Relaxed structures from a DFT study of an O vacancy holding one H in amorphous In-Al-Zn oxide (In:Al:Zn = 3:1:2)

They can include metastable forms and reference structures, such as a clean host or a free molecule. Learned potentials proposed many of the starting structures, and made any amorphous part.

A periodic cell (Al11In33O88Zn22), relaxed in r2SCAN:
154
Lattice="12.5722 0 0 0 12.5722 0 0 0 12.5722" pbc="T T T"
Zn 0.821 2.01 0.011
In 8.066 8.507 0.02
In 6.055 3.785 0.198
Zn 11.719 7.28 0.235
In 4.963 10.695 0.266
O 5.87 5.898 0.395
O 8.399 12.335 0.464
O 8.32 3.876 0.556
O 4.686 0.22 0.671
O 11.506 2.091 0.663
Al 4.309 6.525 0.805
O 11.085 5.5 0.882
O 6.533 9.602 1.003
Zn 9.015 5.774 1.085
O 1.257 11.582 1.108
O 2.928 5.469 1.163
In 6.732 0.801 1.259
O 2.323 1.978 1.344
O 11.296 8.769 1.418
O 1.527 8.198 1.716
Zn 9.24 10.898 1.676
O 10.985 11.88 1.707
In 2.865 12.55 1.937
O 6.193 2.718 2.048
O 8.405 7.678 1.986
Zn 2.725 3.696 2.079
In 0.065 10.229 2.144
O 4.336 7.621 2.237
O 4.032 10.708 2.299
Zn 1.603 6.406 2.394
In 8.428 3.199 2.571
In 6.391 8.354 2.63
Zn 2.999 9.12 2.696
O 8.994 1.247 2.775
In 11.162 1.089 2.873
O 1.024 4.593 2.901
In 11.488 4.953 2.937
O 9.335 5.107 2.978
In 10.14 8.327 3.162
O 6.514 12.527 3.201
O 8.709 10.278 3.426
O 11.765 6.934 3.597
O 11.229 2.988 3.67
O 3.808 4.323 3.672
Zn 5.489 3.209 3.838
O 6.288 6.612 3.768
O 3.17 0.351 3.943
O 1.617 9.765 3.865
O 0.182 12.516 3.917
O 11.534 9.824 4.048
In 4.975 11.444 4.027
In 4.315 6.362 4.179
O 7.367 3.77 4.258
O 5.876 9.52 4.323
In 8.272 12.406 4.322
O 2.246 6.683 4.372
In 7.991 5.785 4.515
In 0.595 8.142 4.579
Al 1.601 0.657 4.727
In 1.85 4.485 4.899
O 9.034 7.593 4.91
Al 11.715 11.362 4.895
O 10.368 12.53 4.894
In 7.787 9.289 5.205
O 1.235 2.312 5.34
Zn 11.863 3.095 5.513
O 5.117 2.961 5.722
O 0.009 4.898 5.863
O 7.782 1.328 5.997
Zn 8.216 3.232 5.955
O 8.115 11.119 6.141
O 5.17 11.967 6.077
O 1.644 12.302 6.162
O 4.746 6.066 6.292
Zn 9.809 1.054 6.4
O 10.198 2.942 6.496
O 12.447 7.761 6.539
O 7.95 5.104 6.585
O 12.058 10.743 6.581
O 2.794 4.155 6.729
Al 4.522 4.336 6.708
O 7.095 8.051 6.777
Zn 3.41 11.75 6.822
In 5.654 1.482 7.04
Zn 2.334 2.276 7.098
Al 12.212 6.07 7.092
In 8.839 6.997 7.309
O 9.902 8.917 7.31
Al 11.637 9.134 7.299
Zn 6.478 11.359 7.303
Al 0.925 11.405 7.473
In 5.37 7.576 7.647
O 2.295 10.251 7.58
O 10.563 5.854 7.685
O 3.619 0.891 7.753
In 9.168 10.728 8.025
O 10.031 0.166 8.079
O 5.333 3.757 8.186
In 10.273 3.901 8.442
Zn 7.137 4.549 8.514
O 6.693 0.496 8.595
O 7.222 10.227 8.581
O 0.81 0.064 8.725
O 0.456 5.898 8.663
O 8.393 3.043 8.846
O 4.743 9.378 8.846
O 11.955 2.779 8.896
O 12.174 9.386 8.931
Zn 8.505 1.075 8.964
O 2.338 2.59 9.099
Al 3.039 9.857 9.13
O 8.078 6.238 9.171
O 5.005 6.561 9.384
Al 2.703 0.757 9.51
In 11.571 0.776 9.488
In 0.96 4.042 9.534
O 2.444 8.21 9.691
O 2.885 11.48 9.835
In 0.308 7.638 9.887
Al 6.17 9.796 9.872
In 4.251 3.523 9.986
O 9.489 10.914 10.024
O 2.791 5.188 10.208
Al 3.472 6.824 10.189
O 4.284 1.375 10.299
Zn 5.98 0.565 10.488
Zn 9.674 6.318 10.454
O 10.156 4.403 10.643
O 9.68 1.362 10.68
O 6.552 4.288 10.666
In 6.618 6.396 10.866
O 10.957 7.701 10.895
O 6.713 8.499 10.9
In 11.041 9.909 10.953
O 6.194 11.193 11.031
In 8.443 3.115 11.091
O 11.819 12.07 11.187
O 1.881 0.926 11.301
Zn 8.188 11.27 11.394
O 0.467 9.586 11.523
In 1.436 11.461 11.528
O 0.637 3.777 11.636
O 0.852 6.776 11.787
O 6.827 1.79 11.851
O 3.791 7.269 11.873
O 8.464 6.578 11.973
O 4.086 3.497 12.104
Zn 1.974 5.117 12.085
O 3.189 10.142 12.065
Zn 3.634 1.604 12.206
Zn 11.339 4.01 12.214
In 2.062 8.456 12.319
O 9.42 10.014 12.448
In 10.419 0.431 12.489

A periodic cell (Al11HIn33O87Zn22, charge +1), relaxed in r2SCAN:
154
Lattice="12.5722 0 0 0 12.5722 0 0 0 12.5722" pbc="T T T"
O 9.377 10.04 0.021
In 4.824 10.722 0.12
In 10.512 0.6 0.207
In 6.241 4.032 0.218
O 5.901 6.146 0.25
In 7.943 8.563 0.175
O 4.8 0.241 0.702
O 8.41 4.098 0.723
Al 4.305 6.681 0.657
O 8.514 12.506 0.717
Zn 0.71 2.862 1.032
O 11.172 5.894 1.013
O 6.378 9.684 1.024
O 1.208 11.679 1.042
O 11.541 2.07 1.236
O 3.253 5.353 1.195
Zn 9.13 6.032 1.156
O 2.494 2.024 1.265
Zn 12.124 7.58 1.332
O 1.5 7.858 1.281
In 6.79 0.997 1.389
Zn 3.765 3.407 1.821
Zn 9.465 10.769 1.837
In 2.867 0.024 1.85
O 5.79 2.85 1.944
O 11.235 9.225 1.878
O 11.004 11.988 1.981
Zn 1.682 6.069 2.111
O 4.256 7.717 2.103
O 8.422 7.936 2.168
O 3.909 10.711 2.211
Zn 2.825 9.06 2.353
In 0.103 10.634 2.441
O 0.84 4.315 2.501
In 8.802 3.394 2.713
In 6.232 8.443 2.658
O 8.815 1.347 2.843
In 11.061 1.174 3.147
In 11.514 5.048 3.095
O 9.378 5.437 3.082
O 6.242 0.42 3.435
O 12.082 7.041 3.384
In 10.3 8.233 3.5
O 8.581 10.64 3.497
O 6.216 6.566 3.551
O 1.473 9.495 3.65
O 10.74 3.171 3.748
O 3.862 3.9 3.702
Zn 5.699 2.663 3.947
In 4.326 5.95 3.896
O 2.969 0.186 3.951
O 2.276 6.203 4.011
In 4.867 11.494 3.952
O 0.139 12.076 4.121
O 7.407 3.741 4.216
O 5.887 9.648 4.338
In 8.138 12.556 4.394
In 1.83 4.034 4.545
In 7.828 5.833 4.548
O 0.736 2.156 4.669
Al 1.444 0.536 4.761
In 1.14 7.791 4.796
O 11.084 9.695 4.909
O 10.329 0.178 5.008
O 9.002 7.574 5.013
In 7.919 9.386 5.077
Al 11.439 11.388 5.165
Zn 11.702 3.059 5.502
O 12.535 4.835 5.483
O 5.241 2.479 5.81
Zn 8.253 3.296 5.974
O 4.762 5.622 5.954
O 7.873 1.376 6.095
O 12.087 7.543 6.101
O 7.952 11.178 6.115
O 5.122 11.758 6.053
O 2.781 3.63 6.415
O 1.583 0.253 6.51
Al 4.531 3.944 6.531
O 2.519 7.856 6.478
O 7.893 5.147 6.561
O 6.873 8.071 6.559
Zn 9.773 1.07 6.661
O 10.2 2.956 6.67
Al 11.471 9.142 6.74
Al 12.076 5.934 6.807
Zn 5.883 10.06 6.8
O 11.969 11.019 6.804
Zn 3.481 11.626 6.976
In 5.947 0.981 7.086
In 4.883 7.361 7.074
Zn 2.441 1.936 7.184
H 4.495 9.184 7.231
In 8.73 7.153 7.288
O 9.794 9.082 7.381
O 10.454 5.874 7.508
Al 0.829 11.606 7.644
O 2.194 10.484 7.677
Al 1.904 8.76 7.842
O 3.87 0.611 8.031
In 8.812 10.881 7.992
O 5.39 3.875 8.085
O 0.135 8.905 8.099
O 9.976 0.137 8.332
Zn 7.194 4.625 8.423
O 0.313 5.609 8.398
O 6.81 10.23 8.412
In 10.424 4.062 8.545
O 6.971 0.561 8.836
O 11.994 2.759 9.022
O 2.389 2.512 9.08
O 8.549 3.28 9.099
O 8.034 6.358 9.123
O 4.967 6.782 9.125
Zn 8.633 1.335 9.205
O 0.661 12.313 9.209
O 2.279 7.939 9.38
Al 3.179 1.038 9.617
In 1.048 3.986 9.58
In 12.53 7.421 9.567
In 11.536 0.826 9.687
In 4.621 3.723 9.98
Al 3.437 6.761 9.959
O 2.922 5.064 10.078
Al 6.964 10.106 10.082
O 8.784 10.623 10.116
O 10.652 8.057 10.169
O 4.657 1.667 10.347
Zn 9.552 6.542 10.421
Zn 6.301 0.77 10.657
O 6.551 4.49 10.664
O 10.385 4.758 10.676
In 6.566 6.616 10.692
O 9.839 1.554 10.925
O 6.719 8.654 10.972
O 2.546 0.415 11.121
In 10.781 9.921 11.052
O 0.289 9.604 11.191
O 6.3 11.375 11.169
In 8.754 3.385 11.285
O 0.613 6.637 11.361
O 11.534 11.987 11.351
In 1.227 11.466 11.451
O 3.646 7.196 11.675
O 0.807 3.844 11.789
In 1.864 8.374 11.835
Zn 8.236 11.533 11.762
Zn 11.908 5.199 11.934
O 3.01 10.144 11.891
O 7.066 2.041 12.001
O 8.47 6.708 12.012
O 4.203 3.552 12.141
Zn 2.529 4.699 12.058
Zn 3.767 1.598 12.207

A periodic cell (Al11HIn33O87Zn22, charge +1), relaxed in HSE06:
154
Lattice="12.5722 0 0 0 12.5722 0 0 0 12.5722" pbc="T T T"
O 9.373 10.033 0.013
In 4.815 10.712 0.128
In 10.505 0.607 0.193
In 6.242 4.014 0.243
In 7.94 8.568 0.184
O 5.887 6.125 0.257
O 4.776 0.225 0.692
O 8.405 4.074 0.721
Al 4.295 6.666 0.661
O 8.515 12.515 0.718
Zn 0.705 2.861 1.033
O 11.185 5.9 1.007
O 6.346 9.644 1.018
O 1.223 11.693 1.036
Zn 9.14 6.019 1.142
O 11.538 2.052 1.23
O 3.239 5.341 1.177
O 2.498 2.021 1.268
O 1.496 7.834 1.262
In 6.765 0.978 1.386
Zn 12.124 7.595 1.351
Zn 3.749 3.424 1.83
Zn 9.472 10.782 1.828
In 2.874 0.022 1.861
O 11.232 9.239 1.887
O 5.783 2.832 1.961
O 11.009 11.996 1.962
Zn 1.701 6.061 2.123
O 4.251 7.691 2.118
O 8.4 7.93 2.166
O 3.907 10.703 2.221
Zn 2.814 9.051 2.341
In 0.098 10.659 2.418
O 0.836 4.314 2.517
In 8.815 3.382 2.703
In 6.228 8.419 2.658
O 8.827 1.348 2.863
In 11.033 1.165 3.133
In 11.514 5.052 3.072
O 9.383 5.417 3.062
O 6.288 0.302 3.382
O 12.047 7.04 3.391
In 10.302 8.269 3.504
O 8.641 10.612 3.517
O 6.198 6.592 3.632
O 1.427 9.489 3.592
O 10.763 3.168 3.726
O 3.873 3.965 3.705
O 2.97 0.176 3.947
In 4.881 11.46 3.943
Zn 5.677 2.813 3.961
In 4.298 6.015 3.97
O 2.255 6.221 4.022
O 0.137 12.097 4.108
O 7.436 3.763 4.2
O 5.919 9.63 4.335
In 8.146 12.529 4.383
In 7.858 5.842 4.525
In 1.831 4.06 4.564
O 0.781 2.172 4.717
Al 1.449 0.538 4.758
In 1.081 7.819 4.782
O 11.112 9.693 4.917
O 10.335 0.164 5
O 9.013 7.579 4.992
In 7.931 9.377 5.077
Al 11.456 11.387 5.161
Zn 11.703 3.069 5.489
O 12.545 4.834 5.503
O 5.278 2.531 5.829
Zn 8.266 3.288 5.957
O 4.756 5.655 6.01
O 5.099 11.749 6.042
O 7.861 1.358 6.069
O 12.045 7.534 6.119
O 7.945 11.155 6.119
O 2.802 3.645 6.409
O 2.404 7.941 6.396
O 1.593 0.229 6.503
O 7.913 5.159 6.536
Zn 9.76 1.052 6.645
Al 4.537 3.97 6.568
O 6.967 8.083 6.606
O 10.201 2.936 6.666
Al 11.477 9.146 6.747
Al 12.083 5.929 6.819
Zn 5.882 10.078 6.794
O 11.979 11.021 6.799
Zn 3.442 11.676 6.957
In 5.941 0.98 7.059
Zn 2.413 1.954 7.164
In 5.081 7.322 7.166
H 4.497 9.061 7.151
In 8.789 7.138 7.285
O 9.804 9.083 7.388
O 10.466 5.842 7.53
O 2.214 10.501 7.727
Al 0.828 11.591 7.656
Al 1.9 8.774 7.816
O 3.874 0.655 8.007
In 8.797 10.854 7.994
O 5.399 3.93 8.114
O 0.133 8.923 8.109
O 9.942 0.125 8.325
Zn 7.226 4.637 8.409
O 0.32 5.602 8.406
O 6.776 10.256 8.426
In 10.421 4.037 8.552
O 6.926 0.608 8.829
O 2.312 2.487 9.052
O 11.968 2.753 9.058
O 8.549 3.276 9.091
O 8.035 6.369 9.116
Zn 8.609 1.327 9.197
O 5.003 6.768 9.188
O 0.617 12.308 9.203
O 2.301 7.922 9.337
In 12.545 7.421 9.542
Al 3.164 1.062 9.59
In 1.036 3.979 9.585
In 11.504 0.812 9.676
In 4.673 3.747 10.012
Al 3.437 6.752 9.96
O 2.947 5.045 10.064
Al 6.962 10.104 10.089
O 8.775 10.616 10.109
O 10.682 8.056 10.185
O 4.623 1.7 10.334
Zn 9.557 6.55 10.418
Zn 6.25 0.764 10.65
O 6.598 4.482 10.706
O 10.363 4.755 10.68
In 6.598 6.606 10.726
O 9.813 1.552 10.923
O 6.74 8.648 10.971
O 2.546 0.4 11.082
In 10.787 9.918 11.056
O 0.292 9.622 11.232
O 6.298 11.369 11.181
In 8.731 3.38 11.276
O 0.627 6.641 11.322
O 11.509 11.988 11.344
In 1.237 11.466 11.455
O 3.628 7.184 11.679
O 0.809 3.855 11.783
In 1.858 8.368 11.831
Zn 8.228 11.523 11.77
Zn 11.908 5.214 11.916
O 3.01 10.128 11.909
O 7.038 2.021 12.013
Zn 2.539 4.701 12.035
O 8.472 6.722 12.016
O 4.22 3.55 12.148
Zn 3.74 1.595 12.197

A periodic cell (Al11HIn33O87Zn22, charge +1), relaxed in r2SCAN:
154
Lattice="12.5722 0 0 0 12.5722 0 0 0 12.5722" pbc="T T T"
In 7.878 8.579 0.072
In 10.352 0.622 0.152
In 6.209 3.959 0.273
O 5.869 6.085 0.298
In 4.918 10.79 0.284
O 8.388 12.32 0.525
O 4.763 0.279 0.741
O 8.363 4.071 0.704
Al 4.294 6.649 0.736
O 11.119 5.875 0.944
Zn 0.638 2.881 1.012
O 1.3 11.641 0.971
Zn 9.047 6.015 1.114
O 6.428 9.689 1.112
O 2.44 2.066 1.238
O 11.486 2.061 1.193
O 3.206 5.342 1.248
Zn 11.978 7.563 1.32
In 6.813 0.939 1.397
O 1.391 7.849 1.4
Zn 9.315 10.843 1.678
In 2.866 0.072 1.849
O 11.238 9.258 1.785
Zn 3.701 3.412 1.889
O 10.917 11.993 1.912
O 5.717 2.798 2.016
O 8.36 7.843 2.048
Zn 1.667 6.075 2.181
O 4.245 7.71 2.174
O 3.888 10.69 2.225
In 0.046 10.709 2.306
Zn 2.824 9.041 2.442
O 0.774 4.375 2.534
O 8.765 1.274 2.701
In 8.746 3.331 2.687
In 6.304 8.424 2.732
In 11.402 5.035 3.013
O 9.295 5.367 3.011
In 11.102 1.163 3.098
O 6.332 0.153 3.351
O 11.733 7.069 3.382
In 10.043 8.485 3.356
O 8.747 10.402 3.501
O 6.16 6.57 3.644
O 1.423 9.616 3.604
O 10.679 3.139 3.713
O 3.772 4.046 3.737
O 2.996 0.257 3.896
Zn 5.623 2.833 3.987
In 4.213 6.113 4
In 4.845 11.434 3.986
O 0.149 12.175 3.999
O 2.135 6.441 4.135
O 7.386 3.737 4.212
In 8.18 12.471 4.344
O 5.943 9.609 4.43
In 7.84 5.825 4.514
In 0.635 7.976 4.52
O 0.691 2.228 4.592
In 1.766 4.114 4.595
Al 1.464 0.628 4.705
O 10.33 0.118 4.919
O 8.981 7.57 4.95
O 11.267 9.646 4.852
Al 11.544 11.395 5.105
In 7.952 9.384 5.308
Zn 11.664 3.106 5.454
O 12.502 4.9 5.49
O 5.2 2.439 5.814
O 7.841 1.364 6.02
Zn 8.209 3.279 5.971
O 4.702 5.552 5.976
O 7.909 11.264 6.125
O 4.939 11.649 6.07
O 1.667 0.351 6.404
O 12.335 7.688 6.388
O 2.713 3.656 6.456
Al 4.469 3.878 6.548
O 7.871 5.158 6.548
Zn 9.771 1.066 6.554
O 10.168 2.975 6.616
O 6.976 8.004 6.681
O 12.028 11.05 6.732
Al 11.395 9.254 6.795
Zn 5.616 9.905 6.768
Al 12.162 5.974 6.853
Zn 3.184 11.812 6.902
In 5.93 0.826 7.016
Zn 2.308 1.954 7.207
O 4.18 8.613 7.157
O 9.645 9.147 7.19
In 5.371 6.921 7.337
In 8.828 7.113 7.289
O 10.522 5.865 7.495
O 2.252 10.435 7.883
O 3.954 0.631 8.023
O 5.367 3.974 8.087
Al 0.569 10.888 8.098
In 8.561 10.967 8.098
O 9.972 0.225 8.229
Zn 7.225 4.582 8.415
O 0.422 5.661 8.404
O 12.28 9.354 8.434
O 6.619 10.188 8.415
In 10.427 4.02 8.511
Al 3.314 9.223 8.555
O 7.014 0.435 8.795
O 12.008 2.74 8.987
O 8.535 3.262 9.032
O 2.371 2.472 9.104
O 8.006 6.335 9.1
Zn 8.627 1.328 9.159
O 0.569 12.16 9.276
O 4.976 6.589 9.361
In 0.128 7.557 9.443
O 2.378 7.964 9.418
In 11.473 0.79 9.626
Al 3.273 1.041 9.587
In 1.039 3.97 9.593
Al 5.846 9.92 9.937
In 4.653 3.763 10.005
O 9.228 10.855 10.003
O 2.889 5.014 10.142
Al 3.395 6.698 10.107
O 10.781 7.936 10.206
O 4.717 1.711 10.341
Zn 9.579 6.528 10.375
Zn 6.319 0.723 10.63
O 10.357 4.725 10.627
O 6.625 4.413 10.722
In 6.606 6.551 10.779
O 9.782 1.593 10.881
H 3.543 9.928 10.946
In 10.841 9.898 10.919
O 6.527 8.638 10.957
O 2.656 0.339 11.073
O 6.13 11.311 11.103
In 8.687 3.398 11.243
O 0.653 6.643 11.273
O 0.356 9.674 11.277
In 1.097 11.633 11.413
O 11.548 12.092 11.401
Zn 8.126 11.289 11.485
O 0.76 3.861 11.797
Zn 11.883 5.261 11.838
O 3.56 7.196 11.801
O 8.446 6.71 11.947
O 3.154 10.06 11.86
O 7.025 1.982 12.042
In 1.75 8.321 11.976
Zn 2.495 4.651 12.118
Zn 3.771 1.609 12.185
O 4.192 3.556 12.159
O 9.377 9.951 12.474

A periodic cell (Al11HIn33O87Zn22, charge +1), relaxed in HSE06:
154
Lattice="12.5722 0 0 0 12.5722 0 0 0 12.5722" pbc="T T T"
In 10.347 0.637 0.15
In 7.885 8.576 0.066
In 6.216 3.952 0.273
O 5.868 6.074 0.3
In 4.924 10.794 0.298
O 8.396 12.338 0.517
O 4.748 0.274 0.743
O 8.37 4.056 0.692
Al 4.288 6.624 0.725
O 11.127 5.89 0.938
Zn 0.632 2.878 1.008
O 1.298 11.645 0.983
Zn 9.051 6.013 1.096
O 6.406 9.646 1.083
O 2.438 2.056 1.24
O 11.479 2.051 1.199
O 3.192 5.33 1.231
Zn 11.981 7.581 1.339
In 6.808 0.937 1.398
O 1.39 7.839 1.374
Zn 9.312 10.86 1.674
O 11.234 9.268 1.818
In 2.866 0.064 1.852
Zn 3.703 3.418 1.87
O 10.919 12 1.906
O 5.723 2.797 2.018
O 8.353 7.839 2.042
Zn 1.683 6.074 2.185
O 4.231 7.678 2.166
O 3.887 10.687 2.229
In 0.041 10.72 2.311
Zn 2.819 9.038 2.427
O 0.765 4.383 2.542
O 8.761 1.276 2.722
In 8.753 3.326 2.67
In 6.279 8.374 2.678
In 11.397 5.037 2.98
O 9.296 5.355 2.996
In 11.066 1.151 3.094
O 6.361 0.081 3.318
O 11.712 7.062 3.39
In 10.035 8.502 3.375
O 8.751 10.392 3.496
O 1.4 9.589 3.583
O 10.687 3.14 3.688
O 3.769 4.069 3.726
O 6.15 6.569 3.673
O 2.992 0.236 3.889
Zn 5.616 2.902 3.988
In 4.206 6.12 4.022
In 4.854 11.415 3.984
O 0.142 12.162 4.005
O 2.14 6.448 4.132
O 7.408 3.742 4.194
O 5.915 9.582 4.339
In 8.178 12.442 4.357
In 7.85 5.819 4.488
In 0.628 7.958 4.506
O 0.708 2.222 4.593
In 1.765 4.103 4.592
Al 1.461 0.616 4.696
O 10.333 0.1 4.918
O 8.938 7.588 4.941
O 11.274 9.63 4.872
Al 11.547 11.378 5.12
In 7.839 9.361 5.236
Zn 11.658 3.112 5.433
O 12.524 4.88 5.508
O 5.221 2.497 5.822
Zn 8.226 3.264 5.944
O 7.824 1.334 6
O 4.681 5.597 6.007
O 7.967 11.189 6.129
O 4.97 11.669 6.069
O 1.673 0.34 6.386
O 2.724 3.662 6.438
O 12.36 7.658 6.371
Zn 9.752 1.046 6.549
O 7.883 5.166 6.517
O 10.165 2.952 6.605
Al 4.467 3.916 6.569
O 6.98 8.053 6.725
O 12.036 11.027 6.745
Al 11.438 9.22 6.795
Al 12.17 5.956 6.856
Zn 5.646 10.004 6.92
Zn 3.192 11.818 6.903
In 5.906 0.886 7.026
Zn 2.311 1.956 7.181
O 4.202 8.69 7.184
In 5.352 6.989 7.335
In 8.828 7.102 7.261
O 9.72 9.075 7.255
O 10.525 5.847 7.483
O 2.28 10.468 7.937
O 3.929 0.668 8.012
O 5.365 3.989 8.102
In 8.686 10.839 8.077
Al 0.583 10.871 8.11
O 9.941 0.207 8.227
Zn 7.232 4.595 8.395
O 0.416 5.649 8.415
O 12.343 9.312 8.414
In 10.416 4.013 8.502
O 6.714 10.254 8.494
Al 3.356 9.265 8.616
O 6.913 0.59 8.817
O 11.966 2.735 9.017
O 8.537 3.27 9.024
Zn 8.598 1.317 9.142
O 2.282 2.439 9.081
O 8.012 6.347 9.082
O 4.986 6.598 9.35
O 0.514 12.136 9.286
In 0.149 7.54 9.438
O 2.401 7.974 9.425
In 11.437 0.776 9.623
Al 3.225 1.052 9.576
In 1.017 3.954 9.595
In 4.681 3.774 10.021
Al 5.853 9.936 9.962
O 9.291 10.855 10.006
O 2.905 4.998 10.113
Al 3.402 6.689 10.093
O 4.645 1.738 10.349
O 10.827 7.93 10.25
Zn 9.579 6.545 10.355
Zn 6.252 0.744 10.648
O 10.346 4.734 10.619
O 6.633 4.426 10.731
In 6.613 6.56 10.767
O 9.751 1.589 10.882
O 6.556 8.639 10.95
H 3.567 9.917 10.982
In 10.856 9.883 10.958
O 2.626 0.33 11.058
O 6.147 11.323 11.135
In 8.685 3.402 11.226
O 0.683 6.641 11.255
O 0.361 9.693 11.322
In 1.067 11.653 11.426
O 11.544 12.12 11.417
Zn 8.145 11.291 11.468
O 0.758 3.87 11.789
Zn 11.882 5.278 11.825
O 3.557 7.167 11.792
O 8.443 6.718 11.934
O 3.184 10.032 11.89
In 1.764 8.317 11.96
O 6.997 1.989 12.059
Zn 2.499 4.666 12.085
Zn 3.736 1.612 12.185
O 4.201 3.566 12.168
O 9.371 9.948 12.478

A periodic cell (Al11HIn33O87Zn22, charge +1), relaxed in r2SCAN:
154
Lattice="12.5722 0 0 0 12.5722 0 0 0 12.5722" pbc="T T T"
O 3.009 9.774 0.019
In 7.806 8.56 0.111
In 10.326 0.66 0.182
In 6.257 4.061 0.324
O 5.942 6.184 0.332
In 4.837 10.728 0.269
O 8.371 12.336 0.503
O 4.776 0.278 0.71
O 8.396 4.078 0.692
Al 4.315 6.619 0.756
O 11.119 5.86 0.929
O 1.21 11.909 0.937
Zn 0.681 2.912 0.999
Zn 9.078 6.035 1.095
O 6.428 9.755 1.137
O 2.542 2.109 1.181
O 11.531 2.069 1.191
Zn 11.958 7.573 1.299
O 1.327 7.667 1.31
In 6.82 0.946 1.383
O 3.31 5.285 1.377
O 11.212 9.28 1.745
Zn 9.292 10.851 1.659
In 2.896 0.096 1.868
O 10.889 12.015 1.925
O 5.672 2.821 1.995
Zn 2.805 9.179 2.038
Zn 3.69 3.427 2.087
O 4.222 7.746 2.127
O 8.321 7.846 2.078
Zn 1.689 6.014 2.189
In 0.029 10.759 2.228
O 3.958 10.825 2.325
O 0.784 4.329 2.55
O 8.768 1.278 2.666
In 8.801 3.336 2.667
In 6.21 8.457 2.726
In 11.43 5.053 3.017
O 9.311 5.379 2.996
In 11.179 1.18 3.102
In 10.035 8.503 3.339
O 11.703 7.094 3.366
O 1.431 9.626 3.364
O 6.303 0.383 3.459
O 8.743 10.469 3.493
O 10.698 3.144 3.698
O 6.106 6.628 3.709
O 3.004 0.373 3.912
O 3.709 4.045 3.898
Zn 5.802 2.535 3.975
In 4.169 6.112 4.021
In 4.87 11.521 4.046
O 0.171 12.191 3.986
O 7.413 3.719 4.173
O 2.104 6.442 4.153
In 8.219 12.506 4.349
In 7.826 5.836 4.448
In 0.67 8.035 4.397
O 5.954 9.679 4.41
O 0.665 2.222 4.649
Al 1.47 0.639 4.735
In 1.742 4.11 4.679
O 11.295 9.671 4.81
O 10.362 0.16 4.926
O 8.946 7.6 4.935
Al 11.559 11.415 5.091
In 7.912 9.417 5.252
O 12.466 4.896 5.446
Zn 11.638 3.1 5.458
O 5.201 2.421 5.776
Zn 8.231 3.316 5.945
O 7.854 1.391 6.02
O 4.653 5.555 6.024
O 7.971 11.274 6.13
O 4.984 11.676 6.125
O 12.373 7.693 6.285
O 1.666 0.307 6.427
Al 4.457 3.847 6.517
O 7.843 5.203 6.498
Zn 9.773 1.084 6.571
O 10.151 2.999 6.613
O 2.691 3.612 6.571
O 6.973 8.104 6.722
Al 11.45 9.24 6.738
O 12.044 11.053 6.718
Al 12.161 5.998 6.792
Zn 5.66 9.947 6.86
Zn 3.225 11.832 6.929
In 5.951 0.897 7.038
In 8.826 7.139 7.242
O 4.205 8.661 7.215
O 9.71 9.137 7.176
Zn 2.242 1.919 7.291
In 5.381 6.954 7.308
O 10.518 5.9 7.437
O 3.978 0.727 8.004
O 2.292 10.49 7.964
O 5.414 3.851 8.056
Al 0.581 10.886 8.094
In 8.669 10.882 8.074
O 9.938 0.227 8.239
O 0.397 5.632 8.346
Zn 7.241 4.592 8.362
O 12.358 9.308 8.356
In 10.434 4.072 8.492
O 6.68 10.281 8.477
Al 3.346 9.255 8.628
O 6.898 0.624 8.875
O 11.952 2.746 9.005
O 8.553 3.285 9.002
O 8.007 6.351 9.06
Zn 8.597 1.337 9.161
O 2.083 2.155 9.259
O 4.99 6.517 9.328
O 0.469 12.094 9.339
In 0.109 7.532 9.386
O 2.421 7.961 9.457
Al 3.276 0.943 9.573
In 1.026 3.925 9.592
In 11.428 0.792 9.653
O 2.891 4.895 9.947
In 4.744 3.759 9.987
Al 3.378 6.586 10.021
Al 5.83 9.959 9.954
O 9.238 10.868 10.014
O 10.759 7.954 10.126
Zn 9.577 6.542 10.354
H 3.384 11.307 10.408
O 4.536 1.696 10.502
O 10.365 4.749 10.615
Zn 6.242 0.745 10.693
O 6.694 4.441 10.731
In 6.62 6.575 10.746
O 2.912 12.131 10.677
O 9.748 1.608 10.9
O 6.476 8.649 10.968
In 10.79 9.856 10.966
O 6.095 11.33 11.133
In 8.683 3.435 11.211
O 0.656 6.584 11.156
O 0.296 9.592 11.318
In 0.986 11.533 11.447
O 11.491 12.086 11.445
Zn 8.092 11.28 11.476
O 0.837 3.904 11.82
Zn 11.902 5.262 11.829
O 3.492 6.872 11.773
O 8.462 6.739 11.931
In 1.784 8.228 11.908
O 6.952 2.022 12.06
O 4.295 3.774 12.076
Zn 2.559 4.761 12.099
Zn 4.048 1.865 12.398
O 9.305 9.935 12.477
